DFT results

Q: What does PBEsol give for Pb2MnWO6 in C2/m (magnetic ordering: 120° spiral)?
A: The mean nearest-neighbor separation is 2.078 Å.

Q: What does PBEsol give for CdGePAs in Pc?
A: The relative energy vs. Cc ordering is 1.674 meV per atom.

Q: What does PBEsol give for Zr4CoPdP2 in Pm?
A: The formation energy is -1.03 eV/atom.

Q: What does r2SCAN give for CoAuCuBi3 in P-3m1 (under 6 GPa)?
A: The volume per atom is 20.6 Å^3/atom.

Task: estimate the PET-MAD-S 1.6 (machine-learned potential) result for SrPtSn2 in Cmcm.
Answer: volume per atom 26.4 Å^3/atom

Task: estimate the r2SCAN result for Bi2Se3 in R-3m.
Answer: computed energy band gap 0.00 eV
Experiment gives it a band gap of 0.3 eV (298 K).

Q: What does HSE06 give for Zr3RuZn2 in I4/mmm (I4/mmm-ordered, unlike-pair fraction 67%) (remark: doubtful: it includes the strain energy of another functional's geometry)?
A: The relative energy vs. P4/mmm ordering is 56.50 meV per atom.

Q: What does LAK give for CaSbO3 in R-3?
A: The computed lowest direct band-gap energy E_dir is 2.744 eV.

Task: estimate the r2SCAN result for V3AuN in P4/mmm (lattice fixed to that of Mn3AuN).
Answer: N(E) within ~0.4 eV of E_F 0.863 states/eV per atom

Task: estimate the LDA result for ZnP2 in R3m ((11-20) biaxial strain, ε = +0.5%).
Answer: computed energy band gap 0.00 eV
In experiments on unstrained ZnP2 (black modification (type 2)), the band gap is 1.6 eV (single crystal, 2 K, from C exciton series, E parallel to c).

Task: estimate the PBEsol result for zinc-blende SrO (remark: doubtful).
Answer: ν (Hill average) 0.399 and polycrystalline longitudinal sound velocity 4.604 km s⁻¹
In the lab, SrO (Fm-3m) shows a longitudinal speed of sound of 5.761 km/s (240 K, Hill average of single-crystal elastic constants). In the lab, SrO (cubic, Fm-3m) shows a Poisson's ratio of 0.21 (293 K, polycrystal average from single-crystal data).

Q: What does PBEsol give for AgCu2HfSe4 in I-42m?
A: The computed energy band gap is 0.00 eV.

Task: estimate the r2SCAN result for ordered Ni5Al0.5Ga0.5As in I4/mmm (remark: doubtful: the average over energy may be far from the value at the Fermi level itself, and can even change the other way).
Answer: N(E) within ~0.4 eV of E_F 0.396 states/eV per atom

Q: What does r2SCAN+rVV10 give for ordered GeSe0.25Te0.75 in Pm (+0.8% uniaxial deformation along [100])?
A: The volume per atom is 26.8 Å^3/atom.

Q: What does EV93 give for C16H11IO in P1 (under 2 GPa)?
A: The CBM effective mass is 2.78 m₀.

Task: estimate the PBEsol result for Fe2P-type Pd2Si ((10-10) biaxial strain, ε = +2%).
Answer: N(E) within ~0.2 eV of E_F 0.213 states/eV per atom, energy difference ΔE with respect to the unstrained lattice 5.508 meV per atom and ⟨σ_∥⟩ (tension positive) 2.966 GPa